First-principles data

Task: estimate the DFT-PBEsol result for ordered In0.5Sc0.5N (P3m1) (pressure: 3 GPa).
Answer: volume change -2.122 %

Q: What does DFT-PBE give for ordered Hf0.4Ti0.6O2 (R-3m) (pressure: 15 GPa)?
A: The volume change is -5.316 %.

Q: What does PBE+D3(BJ) give for ReMoP2Cl2 (P-6m2) (pressure: 1 GPa)?
A: The volume change is -1.545 %.

Task: estimate the DFT-r2SCAN result for D023 Al3Zr (I4/mmm) (pressure: 6 GPa).
Answer: volume change -4.809 %

Q: What does rev-vdW-DF2 give for WSbI (P-6m2) (pressure: 3 GPa)?
A: The volume change is -4.912 %.

Task: estimate the DFT-PBE result for YScAlN3 (I4mm) (at 3 GPa).
Answer: volume change -1.731 %

Task: estimate the DFT-PBEsol result for multilayer Ti3C2 MXene (pressure: 4 GPa).
Answer: volume change -2.481 %

Q: What does DFT-PBEsol give for SbTe3 (R3m) (pressure: 8 GPa)?
A: The volume change is -13.37 %.